Computed values

r2SCAN+rVV10 gives C2H6Cl5SeTa (Cmc2_1, No. 36) a calculated band-gap energy of 2.51 eV.

OFR2 predicts that intermetallic Ti7Mn2 (C2/m, No. 12) (biaxially strained by -0.8% in the (001) plane) has a N(E) within ~0.2 eV of EF of 0.973 states/eV per atom, an E_strained − E_unstrained of 1.422 meV per atom and an avg. in-plane stress (+ = tension) of -2.123 GPa.

PBEsol predicts that MoCoIrGe (molybdenum cobalt iridium germanide) (F-43m, No. 216) has a K0 of 272 GPa.

HISS+SOC predicts that AgGaS2 (R-3m) has a calculated band-gap energy of 1.15 eV. Measurements on AgGaS2 (I-42d) find a band gap of 2.7 eV.

DD-r2SCANH gives Sr2STe (P4/nmm, No. 129) a calculated minimum direct band gap of 3.446 eV.

HSE06 gives SrReF6 (strontium rhenium fluoride) (R-3m, No. 166) (at the lattice parameters of BaReF6) (remark: doubtful) an electron effective mass of 5.12 m_e.

PET-OMat-S (machine-learned potential) gives Ag4SnTe4 (silver tin telluride) (I-42m, No. 121) a single-crystal elastic constant C44 of 9.44 GPa, a VRH Poisson's ratio of 0.401, a longitudinal wave velocity of the polycrystalline aggregate of 2.543 km s⁻¹, a vt (polycrystal) of 1.034 km s⁻¹ and a Debye temperature from elastic constants of 111.3 K.

revTPSS predicts that intermetallic ZrAgGa (P6_3/mmc, No. 194) (remark: doubtful: it includes the strain energy of another functional's geometry) has an enthalpy of formation of -0.37 eV atom⁻¹.